Simulation summary

[GGA-PBEsol] AuCd₂AlTe₄ (space group I-42m, No. 121), on the lattice of AgCd2AlTe4: shear modulus (Hill average) = 16.59 GPa, Young's modulus (Hill average) = 44.47 GPa, elastic constant C11 = 61.08 GPa, elastic constant C12 = 39.07 GPa, elastic constant C13 = 39.74 GPa
[HSE] Mn₆ZnSn (space group Pm, No. 6), at 4 GPa (remark: doubtful: the cells may be in different spin or electronic states, so their differences needn't come from the stated change): density of states within about 0.2 eV of the Fermi level = 0.348 states/eV per atom, spin polarisation near the Fermi level = 8.45 %, largest spin moment on one atom = 3.828 μB
[GGA-PBEsol] FeAg2Al3Ga3 (space group P-62m), on the lattice of FeZn2Al3Ga3: density of states within about 0.2 eV of the Fermi level = 0.624 states/eV per atom
[GGA-PBEsol] GdY₃Lu₄O₁₂ (space group Pm, No. 6): density = 8.192 g/cm³, mean distance to the nearest neighbour = 2.186 Å, lattice constant a = 5.560 Å, lattice constant b = 8.221 Å, lattice constant c = 5.835 Å, β of the conventional cell = 90.02 °
[GGA-PBEsol] MgLi₅Mn₃Ni₃ (space group Imm2, No. 44): density = 4.309 g/cm³, mean distance to the nearest neighbour = 2.487 Å, lattice constant a = 4.418 Å, lattice constant b = 13.28 Å, lattice constant c = 5.255 Å, mean distance from the Li site to its 14 nearest neighbours = 2.737 Å
[PET-OMat-S (machine-learned potential)] Ti₄MnSe₈ (space group C2/m, No. 12): shear modulus (Hill average) = 27.97 GPa, Young's modulus (Hill average) = 67.54 GPa, Poisson's ratio (Hill average) = 0.208, longitudinal speed of sound in a polycrystal = 3.783 km/s, transverse speed of sound in a polycrystal = 2.298 km/s, elastic Debye temperature = 273.2 K
[GGA-PBEsol] YMn₂GeSi (space group I4mm, No. 107): formation energy = -0.61 eV per atom
[rVV10] C₂₂H₂₄Se₄ (space group P-1, No. 2), on the lattice of C22H24S4: theoretical smallest direct gap = 1.214 eV
[r²SCAN] MgIn2HfO6 (space group R-3), on the lattice of MgLa2HfO6: shear modulus (Hill average) = 57.40 GPa, Young's modulus (Hill average) = 144.1 GPa, elastic constant C11 = 206.6 GPa, elastic constant C12 = 84.60 GPa, elastic constant C13 = 39.72 GPa
[DD-RSH-CAM] spinel magnesium orthogermanate: theoretical band gap = 7.23 eV [experimental value: Mg2GeO4 (spinel, Fd-3m): optical gap = 5.1 eV (film, spectroscopic ellipsometry)]
[r²SCAN] CdZr3O (space group Cmcm), on the lattice of MgZr3O: mean distance to the nearest neighbour = 2.427 Å, mean distance from the Cd site to its 11 nearest neighbours = 3.121 Å
[r²SCAN] K₂RuI₆ (space group Fm-3m, No. 225): density = 4.432 g/cm³, mean distance to the nearest neighbour = 2.984 Å, lattice constant a = 11.21 Å, mean distance from the K site to its 12 nearest neighbours = 3.966 Å
[r²SCAN] hexagonal delafossite ScCuO₂, -0.75% uniaxial strain along [0001]: mean electron effective mass = 0.97 electron masses
[PET-OMAD-S (machine-learned potential)] BaMg₂Si₂O₇ (space group C2/c, No. 15), +1% uniaxial strain along [100]: energy relative to the unstrained cell = 0.270 meV/atom, uniaxial stress, positive in tension = 0.609 GPa
[GLLB-SC] CaSn₂Te₃ (space group P-3m1, No. 164), -2% biaxial strain in the (0001) plane: mean electron effective mass = 0.19 electron masses
[HSE06+D3(BJ)] C₄H₁₀Br₂AuN₁₀ (space group P-1, No. 2): formation energy = -0.02 eV per atom